Computed values

[HSE06] CsNb(PO4)2 (11-2) surface (C2/m), outermost layer 2 O, subsurface O, from the bulk band edges: E_vac − E_VBM = 9.01 eV
[r2SCAN with HSE06 band edges] Mg2Al4Si5O18 (Cccm), silicon-site phosphorus, site 4a at 0 0 0.25: ZPL for capture of a valence-band hole (initial charge state -1) = 5.32 eV, Franck-Condon shift d_FC for capture of a hole by a center of charge -1 = 1.83 eV, mean phonon energy E_ph for capture of a hole by the -1 charge state = 74 meV, lower bound on the Huang–Rhys factor S for hole capture in charge state -1 = 24.7, classical barrier for nonradiative hole capture in charge state -1 = 1.66 eV, PL band maximum ħω_max for radiative capture of a VBM hole in charge state -1 = 3.49 eV
[HSE06] Ba2Ta6O15(TeO3)2 (20-1) surface (C2/m), outermost layer a half-occupied layer of O, subsurface 3 O, from the bulk band edges: conduction band minimum below the vacuum level = 3.30 eV
[HSE06] švenekite (calcium dihydrogen arsenate), (010)-oriented surface, outermost layer a half-occupied layer of H, subsurface H and O, from the bulk band edges: conduction band minimum below the vacuum level = 2.78 eV